Benchmark for Y2Fe14B (P42/mnm)

### Band gap
| source | value | notes |
|---|---|---|
| expt. | 0 eV | a metal, no gap |
| r2SCAN | 0.00 eV | calculated |